Calculated properties

[HSE06+D3] ZrTeS4 (P2/m), +5.4% shear strain between [100] and [010]: computed energy band gap = 1.51 eV
[HISS] B19 MoRh (Pmma), +2.4% uniaxial strain along [010], other dimensions held (remark: without LO-TO splitting): top zone-centre optical mode = 223 cm^-1
[MACE-MPA-0 (machine-learned potential)] gadolinium aluminate (R-3c): frequency of the lowest Γ-point optical mode (negative values denote imaginary frequencies) = 49.35 cm^-1
[PET-OMat-S (machine-learned potential)] VFe4 (I4/mmm) (remark: without LO-TO splitting): top zone-centre optical mode = 292 cm^-1
[r2SCAN+SOC] Sr3Ga4 intermetallic (Immm): computed energy band gap = 0.00 eV
[DFT (PBEsol)] MgMnC2O6 (R-3), -1.5% biaxial strain in the (10-10) plane, other dimensions held (remark: without LO-TO splitting): top zone-centre optical mode = 1440 cm^-1
[DFT (PBEsol)] In2Ga3AsBi4 (R3m): ΔHf = 0.06 eV/atom
[HSE06+BSE] SiO2 (C2), +1.5% uniaxial strain along [100], other dimensions held: exciton binding energy (lowest direct state) = 1.608 eV, refractive index at 589 nm including excitonic effects = 1.491; vs measured: unstrained SiO2 (amorphous): refractive index = 1.45 (infrared); unstrained SiO2 (α-quartz, P3121): exciton binding energy = 0.6 eV (single crystal, approximate, absorption edge minus first exciton peak)